compound, system, functional, shortest adsorbate–surface H–Hf distance [Å]
SiMe4 adsorbed on bare monoclinic HfO2(-111), associative (non-dissociative) adsorption at 0.76 nm⁻², r2SCAN+rVV10, 2.59